Computed values

When Cd substituting for Au in MnPd9Au2 (P4/mmm) (1 in 8) is calculated with r2SCAN meta-GGA, the near-Fermi-level density of states (DOS, window half-width ≈ 0.4 eV) is 0.875 states/eV per atom, the spin polarization ratio near the Fermi energy is -14.92 %, the total magnetic moment per cell is 25.1 μ_B and the largest on-site spin moment is 4.271 μ_B.
We ran DFT (PBEsol) on Ti substituting for Hf in HfIrAl5 (P4/mmm) (1 in 4) and found that its near-Fermi-level density of states (DOS, window half-width ≈ 0.4 eV) is 0.367 states/eV per atom.
We ran r2SCAN meta-GGA on O at the N position (site 1 of 2) in hafnium zirconium nitride (Hf<sub>2</sub>ZrN<sub>2</sub>) (R3m) (1/14 substitution) and found that its near-Fermi-level density of states (DOS, window half-width ≈ 0.4 eV) is 0.541 states/eV per atom.
When a neutral Si vacancy in yttrium cobalt aluminum silicide (Y<sub>3</sub>CoAl<sub>3</sub>Si<sub>2</sub>) (P31m) (27 atoms per supercell) is calculated with mBEEF, the near-Fermi-level density of states (DOS, window half-width ≈ 0.4 eV) is 0.388 states/eV per atom.